DFT results

Formula; Case; Functional; Remark; IR intensity per cell from the dynamic dipole normal to the surface [km/mol]
a-SiO2 surface at a coverage of 4.1 OH/nm²; "band of the Si-O stretch of OH bonded to Si (mixed with the motion of the slab's own bonds; one mode per cell) at the reacting site after the step O-H* + SiPh(OMe)3 → O-SiPh(OMe)2* + MeOH, lateral cell size 1.5 nm²"; r²SCAN+rVV10; "not checked against measurements; one small patch, and a learned potential made the glass; the product may have lower forms"; 42
Si(100)-(2×1), with one NH2 and one H on each dimer, and every NH2 on the same side of the row; band of the scissor of NH2 bonded to Si (4 modes per cell) at the reacting site before the step N-H* + MoO2Cl2 → N-MoO2Cl* + HCl, 1.2 nm² cell; rev-vdW-DF2; not checked against measurements; 39
β-Si3N4(0001) with surface densities of 6.0 nm⁻² for NH2 and 6.0 nm⁻² for NH; band of the symmetric N-H stretch of NH2 bonded to Si (one mode per cell) at the reacting site after the step Mo(CO)6 → Mo(CO)5* + CO, lateral cell size 1.5 nm²; rev-vdW-DF2; "not checked against measurements; the product may have lower forms"; 0.9